Calculated properties

α-cristobalite SiO2(101) with a single-silanol density of 4.9 nm⁻², band of the Si-O stretch of O bonded to Al and Si (mixed with the bend of OH bonded to Al and Si; one mode per cell) at the reacting site after the step O-SiMe3* + AlMe2(OiPr) → O-AlMe(OiPr)* + SiMe4 (earlier: SiMe3(NMe2) binds at O-H and loses NMe2 as HNMe2), cell area 1.6 nm² | rev-vdW-DF2 (remark: not checked against measurements; the product may have lower forms) | infrared intensity (per cell, field normal to the surface) 130 km/mol